{"compound": "Cd(0001) on B2O3(01−11) (trigonal boria structure)", "method": "r2SCAN+rVV10", "remark": "this method failed a lab check: a work of adhesion's change between two substrates", "interface separation energy [J/m^2]": 0.25, "W_adh (upper limit 2 × metal surface energy) [J/m^2]": 0.25, "wetting angle θ [°]": 117}
{"compound": "Al₂SiO₅ (001)/Rh (001) interface", "method": "r2SCAN+rVV10 with HSE06 band edges", "Φ_Bn [eV]": 3.89}